sapphire (Al2O3), carbon–yttrium complex (C_{O}–Y_{Al}), charge +3, spin 1/2, about C1 symmetry, nucleus: O with 1 C at 1.41 Å, 2 Al at 1.91 to 2.11 Å and 1 Y at 2.39 Å, 1.41 Å from the atom with the most spin by DD-PBE0 on HSE06 geometries => ¹⁷O isotropic hyperfine coupling constant -8.70 MHz, anisotropic part b of the ¹⁷O hyperfine interaction (A∥ = a_iso + 2b) -12.7 MHz, nuclear quadrupole coupling constant of ¹⁷O -8.05 MHz, spin density integrated over the atom's Voronoi cell 0.066 electrons
m-HfO2, nitrogen–niobium complex (N_{O}–Nb_{Hf}), charge -1, spin 1/2, on the O site with 4 Hf at a mean 2.20 Å, about C1 symmetry, nucleus: O with 2 Hf at 2.01 to 2.14 Å and 1 Nb at 2.05 Å, 2.05 Å from the atom with the most spin by DD-PBE0 on HSE06 geometries => ¹⁷O isotropic hyperfine coupling constant 2.77 MHz, anisotropic part b of the ¹⁷O hyperfine interaction (A∥ = a_iso + 2b) -4.18 MHz, spin density integrated over the atom's Voronoi cell 0.037 electrons
α-quartz SiO2 (P3221), Re on Si's site, charge 0, spin 1/2, about C2 symmetry, nucleus: O with 1 Si at 1.62 Å and 1 Re at 1.89 Å, 1.89 Å from the atom with the most spin, mean of 2 alike by PBEsol on HSE06 geometries => ¹⁷O isotropic hyperfine coupling constant -0.40 MHz, anisotropic part b of the ¹⁷O hyperfine interaction (A∥ = a_iso + 2b) -11.8 MHz, nuclear quadrupole coupling constant of ¹⁷O -4.48 MHz, spin density integrated over the atom's Voronoi cell 0.078 electrons
ordered Hf0.5Zr0.5O2 (Pc, #7), tantalum–vacancy complex (Ta_{Hf}–V_{O}), polar orthorhombic phase, Hf and Zr in alternate (001) planes, charge 0, spin 1/2, on the O site with 2 Hf and 2 Zr at a mean 2.19 Å, about C1 symmetry, nucleus: O with 1 Hf at 2.14 Å, 2 Zr at 2.15 to 2.21 Å and 1 Ta at 2.18 Å, 2.18 Å from the atom with the most spin by r²SCAN on HSE06 geometries (remark: in a test radical the isotropic part was over 25% off the all-electron value) => ¹⁷O isotropic hyperfine coupling constant -2.44 MHz, anisotropic part b of the ¹⁷O hyperfine interaction (A∥ = a_iso + 2b) -2.65 MHz
monoclinic ZrO2 (P21/c), Y on Zr's site next to interstitial H, charge +1, spin 1/2, about C1 symmetry, nucleus: O with 2 Zr at 2.08 to 2.13 Å, 1 O at 2.31 Å and 1 Y at 2.47 Å, with the most spin by HSE06 (remark: a lower, rearranged state exists) => ¹⁷O isotropic hyperfine coupling constant -56.6 MHz, anisotropic part b of the ¹⁷O hyperfine interaction (A∥ = a_iso + 2b) -82.5 MHz, nuclear quadrupole coupling constant of ¹⁷O -9.49 MHz, ηQ 0.32, spin density integrated over the atom's Voronoi cell 0.531 electrons, s contribution to the site's PAW-sphere spin magnetisation 0.011 electrons
rutile TiO2 (P4_2/mnm, #136), ruthenium-on-titanium substitution, charge 0, spin 1, about D2h symmetry, nucleus: O with 3 Ti at 1.94 to 1.98 Å, 4.58 Å from the atom with the most spin, mean of 8 alike by PBEsol on HSE06 geometries => ¹⁷O isotropic hyperfine coupling constant -0.10 MHz, anisotropic part b of the ¹⁷O hyperfine interaction (A∥ = a_iso + 2b) -0.39 MHz, nuclear quadrupole coupling constant of ¹⁷O 0.99 MHz, spin density integrated over the atom's Voronoi cell 0.004 electrons
tetragonal GeO2, nickel-on-germanium substitution, charge -2, spin 1, about D2h symmetry, nucleus: O with 2 Ge at 1.81 Å and 1 Ni at 1.99 Å, 1.99 Å from the atom with the most spin, mean of 4 alike by DD-PBE0 on HSE06 geometries => ¹⁷O isotropic hyperfine coupling constant -27.1 MHz, anisotropic part b of the ¹⁷O hyperfine interaction (A∥ = a_iso + 2b) -4.48 MHz, spin density integrated over the atom's Voronoi cell 0.040 electrons
C-type Y2O3, calcium–hafnium complex (Ca_{Y}–Hf_{Y}), charge +1, spin 1/2, on the Y site with 6 O at a mean 2.28 Å and the Y site with 6 O at a mean 2.28 Å, about C1 symmetry, nucleus: O with 3 Y at 2.24 to 2.29 Å and 1 Ca at 2.35 Å, 2.95 Å from the atom with the most spin by PBEsol on HSE06 geometries => ¹⁷O isotropic hyperfine coupling constant -1.77 MHz, anisotropic part b of the ¹⁷O hyperfine interaction (A∥ = a_iso + 2b) -7.45 MHz, nuclear quadrupole coupling constant of ¹⁷O 0.96 MHz, spin density integrated over the atom's Voronoi cell 0.050 electrons
beta-Ga2O3, lithium–zinc complex (Li_{Ga}–Zn_{Ga}), charge 0, spin 1/2, on the Ga site with 4 O at a mean 1.84 Å and the Ga site with 4 O at a mean 1.84 Å, about C1 symmetry, nucleus: O with 2 Ga at 1.85 to 1.96 Å and 1 Zn at 1.94 Å, 2.28 Å from the atom with the most spin by DD-PBE0 on HSE06 geometries => ¹⁷O isotropic hyperfine coupling constant -81.8 MHz, anisotropic part b of the ¹⁷O hyperfine interaction (A∥ = a_iso + 2b) -52.7 MHz, nuclear quadrupole coupling constant of ¹⁷O 1.97 MHz, spin density integrated over the atom's Voronoi cell 0.313 electrons
hafnon (HfSiO4), fluorine–silicon complex (F_{O}–Si_{Hf}), charge 0, spin 1/2, about C1 symmetry, nucleus: O with 2 Si at 1.67 to 1.75 Å and 1 Hf at 2.25 Å, 1.75 Å from the atom with the most spin by r²SCAN on HSE06 geometries (remark: in a test radical the isotropic part was over 25% off the all-electron value) => ¹⁷O isotropic hyperfine coupling constant -19.8 MHz, anisotropic part b of the ¹⁷O hyperfine interaction (A∥ = a_iso + 2b) -5.94 MHz